PET-OMat-S (machine-learned potential) predicts that the $\mathrm{V_{Ti}}^{0}$ defect (site 2 of 2) in Ti$_2$HfCr$_3$N$_6$ in P3m1 (pure-element reservoirs, 48-atom supercell) has a formation energy of 3.13 eV.
DFT-PBEsol gives the (110) face of TaNaN$_2$ in I$\bar{4}$2d (15.0-Å-thick slab) an electron affinity of 2.87 eV.
DFT-PBEsol predicts that the $\mathrm{Nb_{U}}$ defect in USiS in P4/nmm (substituted fraction x = 1/8) has a lattice constant a of 3.673 Å, a lattice constant c of 7.879 Å, a mean distance from the doped site to its 9 nearest neighbours of 2.698 Å and a change in volume per atom of -1.501 %.
hybrid DFT (HSE06) gives the $\mathrm{V_{Ta}}^{0}$ defect (15-fold site) in Rh$_3$Ta$_4$ in P6/mmm (28-atom supercell) a density of states within about 0.4 eV of the Fermi level of 0.522 states/eV per atom.
hybrid DFT (HSE06) gives the (110) face of MnRbFrF$_6$ in F$\bar{4}$3m (9.4-Å-thick slab) a surface energy of 0.13 J/m2.
N12 gives a neutral Sb vacancy (5-fold site) in Ba2Pd4SnSb3 in P-4m2 (30-atom cell) a density of states within about 0.4 eV of the Fermi level of 0.488 states/eV per atom.
optB88-vdW predicts that Bi$_4$Ti$_3$Ca in Fmmm has a density of states within about 0.4 eV of the Fermi level of 0.543 states/eV per atom.
hybrid DFT (HSE06) predicts that MgLiFrTe$_2$ in I$\bar{4}$m2 has a calculated band gap of 3.08 eV.
hybrid DFT (HSE06) gives the $\mathrm{W_{Mo}}$ defect (site 2 of 3) in Ga$_2$Mo$_3$TiC$_2$ in P3m1 (substituted fraction x = 1/12) a substitution energy of 0.42 eV.
r2SCAN+rVV10 gives the (100) face of Al$_2$NiRhLa in P4/nmm (4.3-Å-thick slab) a work function of 2.69 eV.
DFT (r2SCAN) predicts that the $\mathrm{Ge_{Pd}}$ defect in kotulskite (PdTe) in P6$_3$/mmc (substituted fraction x = 1/16) has a density of states within about 0.4 eV of the Fermi level of 0.513 states/eV per atom.
DFT (r2SCAN) gives a neutral Au vacancy in HfAuAl in F-43m (48-atom cell) a mean outward shift of the defect site's first shell of neighbours of -0.141 Å and a largest shift of a host atom of 0.355 Å.
hybrid DFT (HSE06) gives the (110) surface of SrCO3 in Ama2 (10.7 Å film) a calculated band gap of 5.72 eV.
AM05 predicts that the (010) face of In$_2$Hf in Cmmm (6.7-Å-thick slab) (remark: doubtful: it includes the strain energy of another functional's geometry) has a surface energy of 1.39 J/m2.
DFT (r2SCAN) gives InTi$_5$ in Amm2 a density of states within about 0.4 eV of the Fermi level of 1.172 states/eV per atom.
hybrid DFT (HSE06) gives the (100) face of AlNiNO in P4/nmm (5.3-Å-thick slab) a magnetic moment of 0.17 μB/atom.
DFT (r2SCAN) predicts that the (010) face of Ni$_3$AsS in Pmc2$_1$ (12.9-Å-thick slab) has a surface energy of 0.72 J/m2.
r2SCAN+rVV10 predicts that a sheet of SnGeSSe in P21/m (1 layer) has a formation energy of -0.32 eV/atom.
DFT (r2SCAN) gives IrSn2 in Fm-3m a formation energy of -0.30 eV/atom.
vdW-DF3-opt1 predicts that a nanosheet of ordered Hf$_{0.8}$Zr$_{0.2}$Se$_2$ in C2/m (2-layer slab) has an ionization potential of 5.71 eV.
DFT-PBEsol gives a (001)-cut slab of Hf$_4$MgN$_5$ (around 9 Å thick, {100} surface in the parent cubic setting, substitutional Ca on the outermost Mg sites) a work function of 1.74 eV.
hybrid DFT (HSE06) predicts that VTa$_3$Hf$_2$C$_6$ in C2/m (remark: doubtful: it includes the strain energy of another functional's geometry) has a formation energy of -0.80 eV/atom.
DFT (r2SCAN) gives a (0001)-cut slab of TiGe$_2$ (film thickness ~11 Å) a work function of 4.06 eV.
hybrid DFT (HSE06) gives the $\mathrm{Sc_{Pd}}$ defect in pyrite-type PdN$_2$ (substituted fraction x = 1/8) (remark: doubtful: it includes the strain energy of another functional's geometry) a substitution energy of -3.15 eV.